Computed values

GeBi2Te4 (#166), neutral bismuth-on-germanium antisite defect (Bi_Ge), 28-atom cell, from the pure elements; rev-vdW-DF2; defect formation energy 0.29 eV
ordered W0.5Mo0.5S2 (#12), ultrathin sheet, 1 layer; optB86b-vdW (remark: doubtful: it includes the strain energy of another functional's geometry); formation energy -0.95 eV per atom
2H-WTe2 (#194), ultrathin sheet, 1 layer; DFT-PBE; EA 3.56 eV
ordered Al0.25Ga0.75Te0.5Se0.25S0.25, ultrathin sheet; PBEsol+D3 (remark: doubtful: it includes the strain energy of another functional's geometry); ΔE_mix vs. isostructural 2D Ga4Te2SeS and 2D Al4Te2SeS -2.848 meV/atom
CuGaSSe (#9); DFT-PBE; min. optical phonon freq. at Γ (imag. as negative) 68.77 cm-1
CuPt-ordered In0.5Ga0.5As (#160), neutral indium self-interstitial (In_i), 28-atom cell, from the pure elements; DFT (LDA) (remark: doubtful: it includes the strain energy of another functional's geometry); defect formation energy 2.64 eV
MgTa2O6 (P42/mnm), (001) surface, 18.4 Å film; PET-OMat-S+D3(BJ) (machine-learned potential); E_surf 2.32 J/m2
HfTiNi2Sn2 (Pmn21); DFT (r2SCAN); polycrystalline transverse sound velocity 3.005 km/s; Debye temperature (elastic) 379.4 K